Calculated properties

## reaction SiCl(NCO)(g) + e⁻ → Si(NCO)⁺(g) + Cl(g) + 2e⁻
B2GP-PLYP-D3(BJ)//ωB97X-D3(BJ) results
remark: not checked against measurements
thermochemical threshold energy at 0 K: 11.25 eV

## reaction NbOF3(g) + e⁻ → NbF3⁺(g) + O(g) + 2e⁻
ωB97M-V//ωB97X-D3(BJ) results
remark: not checked against measurements
thermochemical threshold energy at 0 K: 15.92 eV

## gas-phase dissociative electron attachment e⁻ + AlMe2(OPh) → AlMe(OPh)⁻ + CH3
B2GP-PLYP-D3(BJ)//ωB97X-D3(BJ) results
remark: not checked against measurements
thermochemical threshold energy at 0 K: 2.10 eV

## gas-phase dissociative electron attachment e⁻ + TiF4(OMe2) → TiF3(OMe2) + F⁻
r2SCAN-D4//ωB97X-D3(BJ) results
remark: not checked against measurements
thermochemical threshold energy at 0 K: 2.64 eV

## gas-phase dissociative electron attachment e⁻ + Si(OEt) → Si + OEt⁻
CCSD(T)//ωB97X-D3(BJ) results
remark: not checked against measurements
thermochemical threshold energy at 0 K: 2.89 eV

## the gas-phase dissociative ionization e⁻ + CF3CF2CHF2 → CHF2CF2 + CF3⁺ + 2 e⁻, parent molecule: 1,1,1,2,2,3,3-heptafluoropropane
r2SCAN-D4//ωB97X-D3(BJ) results
thermochemical threshold energy at 0 K: 12.75 eV

## gas-phase dissociative ionization e⁻ + Nb(O)Me → NbO⁺ + CH3 + 2 e⁻
r2SCAN-D4//ωB97X-D3(BJ) results
remark: not checked against measurements
thermochemical threshold energy at 0 K: 9.92 eV

## the gas-phase dissociative electron attachment e⁻ + Te(CF3)2 → Te(CF3)⁻ + CF3
r2SCAN-D4//ωB97X-D3(BJ) results
remark: not checked against measurements
thermochemical threshold energy at 0 K: -0.52 eV

## gas-phase dissociative electron attachment e⁻ + SiMe3(SMe) → SiMe3⁻ + SMe
ωB97M-V//ωB97X-D3(BJ) results
remark: not checked against measurements
thermochemical threshold energy at 0 K: 3.00 eV

## dissociative attachment of a free electron to GeH3(SH) (gas phase, products GeH2(SH)⁻ and H)
B2GP-PLYP-D3(BJ)//ωB97X-D3(BJ) results
remark: not checked against measurements
thermochemical threshold energy at 0 K: 1.39 eV

## gas-phase reaction e + SiHFClI → SiHClI + F⁺ + 2e
CCSD(T)//ωB97X-D3(BJ) results
remark: not checked against measurements
thermochemical threshold energy at 0 K: 23.84 eV

## gas-phase dissociative electron attachment e⁻ + LaH(OMe)2 → La(OMe)2 + H⁻
B2GP-PLYP-D3(BJ)//ωB97X-D3(BJ) results
remark: not checked against measurements
thermochemical threshold energy at 0 K: 2.14 eV

## gas-phase dissociative ionization e⁻ + AsH2(OEt) → AsH(OEt)⁺ + H + 2 e⁻
CCSD(T)//ωB97X-D3(BJ) results
remark: not checked against measurements
thermochemical threshold energy at 0 K: 10.75 eV

## gas-phase reaction e + AsFBr → AsF + Br⁺ + 2e
r2SCAN-D4//ωB97X-D3(BJ) results
remark: not checked against measurements
thermochemical threshold energy at 0 K: 14.69 eV

## gas-phase dissociative electron attachment e⁻ + BMeBr → BBr⁻ + CH3
PBE0-D3(BJ)//ωB97X-D3(BJ) results
remark: not checked against measurements
thermochemical threshold energy at 0 K: 2.74 eV

## reaction GeH3F(g) + e⁻ → GeH2F⁺(g) + H⁻(g) + e⁻
B2GP-PLYP-D3(BJ)//ωB97X-D3(BJ) results
remark: not checked against measurements
thermochemical threshold energy at 0 K: 11.22 eV